Simulation summary

With HSE06 ΔSCF on r2SCAN+rVV10 geometries, we obtain for a surface Ge atom (bonded to 3 Ge, and to N of the adsorbate; 0.6 Å below the adsorbate-free surface's top heavy atom; one of 2 alike) beside intact adsorbed Hf(NMe2)4 on bare (100)-oriented germanium surface with asymmetric dimers in a primitive (2×2) pattern (adsorbed at a surface density of 0.78 × 10¹⁴ per cm²) (remark: its lab check passed, but had no case like this; a 3p hole stands in for the 3d one) a Ge 3d5/2 binding energy (referenced to the vacuum level of the adsorbate-free surface, calibrated to one measured line) of 34.03 eV and a Ge 3d5/2 relative binding energy (substrate line set to zero) of 0.20 eV.